Simulation summary

## TiN(100) (clean surface), reaction [C2H6N]* + Ru(EtCp)2 → EtCp* + [C2H6N]Ru(EtCp) (Ru(EtCp)2 = bis(ethylcyclopentadienyl)ruthenium) at a full inhibitor layer of bis(dimethylamino)dimethylsilane (bound by SiMe2(NMe2)2 → SiC4H12N* + C2H6N*; 1.1 per nm²), less one molecule per cell,, 1.78 nm² cell
optB88-vdW//r2SCAN+rVV10 results
remark: not checked against measurements; the separated products may be too high
E(separated products) − E(separated reactants): 2.23 eV

## Ta(NH)Cl* → TaCl* + NH* on the N-terminated ε-TaN(10-11) surface
r2SCAN+rVV10//rev-vdW-DF2 results
remark: this method puts whole depositions too far uphill
reaction energy with each species adsorbed separately: 0.35 eV

## bimolecular surface reaction of Al(CH3)3 and WF6 adsorbates to Al(CH3)3F and WF5 adsorbates on the (110) face of tungsten
rev-vdW-DF2 results
remark: this method puts whole depositions too far uphill; an adsorbed state has a lower form, perhaps behind a barrier; a pose with a barely broken bond is lower
reaction energy with each species adsorbed separately: -1.82 eV

## a-SiN:H with 20 at.% H (Si44N62H26 model), reaction Si-H + H2O → Si-OH + H2 of one molecule with one Si-H bond, at one 1.48 Å bond picked for a low product, with the attacked Si bonded to 1 H and 3 N, and the leaving H to 1 Si
r2SCAN+rVV10 results
remark: this method missed its lab check on reaction energies; the glass is a bond-switching model
ΔE_rxn (vs. free molecule + empty glass, by-product removed to the gas phase, negative = favourable): -1.46 eV

## Al(CH3)Br2* fragmentation step giving AlBr2* + CH3* on an Al3Sc(111) slab with an Al/Sc mixed termination
r2SCAN+rVV10//rev-vdW-DF2 results
remark: this method puts whole depositions too far uphill
reaction energy with each species adsorbed separately: 0.28 eV

## the reaction AlBr* + H* → Al* + HBr* on Al-terminated Al3Ti(110)
rev-vdW-DF2 results
remark: this method puts whole depositions too far uphill
reaction energy with each species adsorbed separately: 1.62 eV

## reaction Al(Me-amd)(CH3)* → Al(CH3)* + Me-amd* on Al-terminated RuAl(100), Me-amd: N,N'-dimethylacetamidinate
RPBE//rev-vdW-DF2 results
remark: this method puts whole depositions too far uphill
reaction energy with each species adsorbed separately: 0.09 eV

## TaF3(ads) → TaF2(ads) + F(ads) on Al-terminated Al3Ta(110)
rev-vdW-DF2 results
remark: this method puts whole depositions too far uphill
reaction energy with each species adsorbed separately: 0.27 eV

## *CH3CH2C(O)CHCHCHCH → *CH3CH2C(O)CHCHCCH + *H over Mo(110)
RPBE//rev-vdW-DF2 results
remark: not checked against measurements
reaction energy with each species adsorbed separately: -0.67 eV

## clean surface of amorphous HfO2, etch step *OH + *OH → *O + H2O(g) (H2O forming from OH and a neighbouring OH; once the site has reacted with 2 HF), 1.19 nm² cell
HSE06-D3(BJ)//r2SCAN+rVV10 results
remark: not checked against measurements; one patch of a glass that a learned potential made; other bonds change too; the initial surface may have a lower form
energy change of the step to separated products, at the best site found: 1.03 eV

## Nb(CH3)3Cl2(ads) → Nb(CH3)3Cl(ads) + Cl(ads) on Si-terminated NbSi2(10-12)
optB88-vdW//rev-vdW-DF2 results
remark: this method puts whole depositions too far uphill
reaction energy with each species adsorbed separately: -0.46 eV

## clean Ge(001)-2x1, reaction PH3(g) → PH2* + H* (dissociative adsorption; PH2 goes to the Ge atom and H to the P atom) at the two atoms of one dimer (bare Ge and bare P), 2.56 nm² cell
r2SCAN+rVV10 results
remark: not checked against measurements
reaction energy ΔE, separated reactants → product: -1.31 eV

## acac-release step BHOC(CH3)(CHC(CH3)(O))* ⟶ acac* + BH* at the Rh(211) surface, acac: acetylacetonate
rev-vdW-DF2 results
remark: not checked against measurements; a bond is so stretched that an adsorbate may be little more than its pieces
reaction energy with each species adsorbed separately: -0.10 eV

## Si0.5Ge0.5(100)-2×1 capped with one F per dimer atom, etch step (*Ge)2GeF2 → the surface without it + GeF2(g) (GeF2 leaving; once the site has reacted with 1 F2), 1.22 nm² cell
rev-vdW-DF2//r2SCAN+rVV10 results
remark: not checked against measurements; one random arrangement of the alloy
reaction energy with the products still adsorbed: 0.71 eV

## H-passivated GaN(0001), except at the reaction site, reaction NH2* + H* → NH3(g) (recombinative desorption) at two neighbouring top atoms (In-NH2 and Ga-H), H on three top atoms in four, 1.05 nm² cell
HSE06-D3(BJ)//r2SCAN+rVV10 results
remark: not checked against measurements; the surface rearranged as it relaxed
reaction energy to the separated products: 2.15 eV
ΔE_r to the adsorbed product state, prior to desorption: 0.25 eV
E_des (product): 1.91 eV

## a-Si3N4 surface bearing 4.3 NH2 groups and 4.3 NH groups per nm², reaction N-H* + HfCl4 → N-HfCl3* + HCl at a full inhibitor layer of butyltrihydroxysilane (bound by Si(nBu)(OH)3 + NH2* → SiC4H11O3* + NH3; 3.4 per nm²), less one molecule per cell,, 1.16 nm² cell
r2SCAN+rVV10 results
remark: not checked against measurements; its edge-sharing tetrahedra may be unusually reactive; one patch of a glass that a learned potential made; the reference layer relaxed to a lower form; the slab has a lower form
adsorbed-product state energy with respect to the isolated reactants: -0.02 eV

## bare cobalt(0001), reaction Hf(NMe2)4 → Hf(NMe2)3* + NMe2* (Hf(NMe2)4 = tetrakis(dimethylamido)hafnium) at a full inhibitor layer of 3-hexyne (bound by hexyne → C6H9* + ½ H2; 3.4 per nm²), less one molecule per cell,, 1.47 nm² cell
optB88-vdW//r2SCAN+rVV10 results
remark: not checked against measurements
adsorbed-product state energy with respect to the isolated reactants: 0.51 eV

## Ru(0001) with O adatoms occupying 25% of the hcp hollow sites in a (2×2) array, reaction Ru(dmbd)(CO)3 → Ru(dmbd)(CO)2* + CO* (Ru(dmbd)(CO)3 = tricarbonyl(2,3-dimethylbutadiene)ruthenium), 1.01 nm² cell
optB88-vdW//r2SCAN+rVV10 results
remark: not checked against measurements
adsorbed-product state energy with respect to the isolated reactants: -3.06 eV

## amorphous Al2O3 with 7.2 OH per nm², reaction [C5H7O2]* + WCl5 → Cl* + [C5H7O2]WCl4* at a full inhibitor layer of acetylacetone (enol) (bound by Hacac + OH* → C5H7O2* + H2O; 3.6 per nm²), less one molecule per cell,, 1.11 nm² cell
r2SCAN+rVV10 results
remark: not checked against measurements; a surface atom is drawn up, over an unknown barrier; includes a rearrangement of the surface; one patch of a glass that a learned potential made; the slab has a lower form
adsorbed-product state energy with respect to the isolated reactants: -1.39 eV

## amorphous SiO2 with 4.1 OH per nm², reaction Al(iBu)3 → AlC8H18* + C4H9* (Al(iBu)3 = triisobutylaluminium), 1.45 nm² cell
rev-vdW-DF2//r2SCAN+rVV10 results
remark: not checked against measurements; one patch of a glass that a learned potential made; the slab has a lower form
reaction energy before product desorption, relative to the separated reactants, with the surface annealed: -1.83 eV

## the reaction SiH2N(C(CH3)(NCH(CH3)2))(CH(CH3)2)* → SiHN(C(CH3)(NCH(CH3)2))(CH(CH3)2)* + H* on Si-terminated NiSi2(111)
RPBE//rev-vdW-DF2 results
remark: not checked against measurements
reaction energy with each species adsorbed separately: -0.10 eV

## COOH* fragmentation step giving CO* + OH* on a NiSi(111) slab with an Ni/Si mixed termination
rev-vdW-DF2 results
remark: not checked against measurements
reaction energy with each species adsorbed separately: -0.69 eV

## Si(111), with one H on each top Si atom, etch step (*Si)GeI3 → *SiI + GeI2(g) (GeI2 leaving), 1.15 nm² cell
r2SCAN+rVV10 results
remark: this method missed its lab check on desorption
reaction energy to separated products: 0.75 eV

## OSG network (SiCOH) of composition Si30C10O55H30 with a third as many CH3 groups as silicon atoms, reaction Si-CH3 + HCl → Si-Cl + CH4 of one molecule with one Si-CH3 bond, mean over 3 typical bonds
PBE0-D3(BJ) on r2SCAN+rVV10 geometries results
remark: the same calculation in r2SCAN+rVV10 missed its lab check on reaction energies; the glass is a bond-switching model
ΔE_rxn (vs. free molecule + empty glass, by-product removed to the gas phase, negative = favourable): -0.95 eV

## surface reaction SiCl3* → SiCl2* + Cl* on the Si-terminated IrSi(011) surface (axes b < a < c)
r2SCAN+rVV10//rev-vdW-DF2 results
remark: not checked against measurements
reaction energy with each species adsorbed separately: -0.78 eV

## SiCl2N(CH3)2* → N(CH3)2* + SiCl2* step on the Si-terminated ZrSi2(021) slab (bulk axes ordered c < a < b)
RPBE//rev-vdW-DF2 results
remark: not checked against measurements
reaction energy with each species adsorbed separately: -0.44 eV

## SiClCH3(ads) → SiCH3(ads) + Cl(ads) on Si-terminated CoSi2(111)
rev-vdW-DF2 results
remark: not checked against measurements
reaction energy with each species adsorbed separately: 0.03 eV

## glassy InGaZnO4, reaction Ga-O + HF → Ga-F + H-O of one molecule with one Ga-O bond, at one 1.84 Å bond picked as typical, with the attacked Ga bonded to 4 O, and the leaving O to 2 Ga and 2 In at angles of 104°, 121° and 135° to the bond
r2SCAN on r2SCAN+rVV10 geometries results
remark: the same calculation in r2SCAN+rVV10 missed its lab check on reaction energies; a learned potential made the glass; other bonds change too; the search is unsure in glasses with a metal; the molecule falls apart with no barrier; the attacked bond doesn't fully break
energy of reaction from the separated gas molecule and glass, negative when energetically favored: -0.27 eV

## the reaction SiBr3N(CH3)2* → N(CH3)2* + SiBr3* on Si-terminated tetragonal MoSi2(112)
RPBE//rev-vdW-DF2 results
remark: not checked against measurements
reaction energy with each species adsorbed separately: -1.41 eV

## dissociation of adsorbed CH3CHCH into CH2CHCH* and H* on Al-terminated θ-CuAl2(001)
optB88-vdW//rev-vdW-DF2 results
remark: not checked against measurements
reaction energy with each species adsorbed separately: 0.54 eV

## the reaction CH2OH* → CHOH* + H* on Mo/N-terminated β-Mo2N(001)
RPBE//rev-vdW-DF2 results
remark: not checked against measurements; the program warned about an electronic state
reaction energy with each species adsorbed separately: 0.31 eV

## the reaction TiCpCl3* → Ti(cyclo[CCHCHCHCH])Cl3* + H* on Si-terminated C54-TiSi2(111)
RPBE//rev-vdW-DF2 results
remark: this method puts whole depositions too far uphill
reaction energy with each species adsorbed separately: 0.14 eV